| Compound | Case | Method | Remark | Mean optical permittivity |
|---|---|---|---|---|
| polar orthorhombic (Pca21) Hf0.5Zr0.5O2 with Y on 12.5% of the cation sites and compensating vacancies on 3.12% of the O sites | stress-free, one quasi-random Hf14Zr14Y4O62 cell | PBEsol | not checked against measurements | 5.14 |